r²SCAN on an unrelaxed geometry taken from a crystal run on gaseous Sc(C5HMe4)3 (C5HMe4 has SMILES Cc1c(C)c(C)[cH-]c1C), from the crystal structure (R-3, Z = 2, primitive cell), Lu-analogue packing assumed (hypothetical) finished: relative energy of the S = 1 state with respect to the S = 0 state = 152 kJ mol⁻¹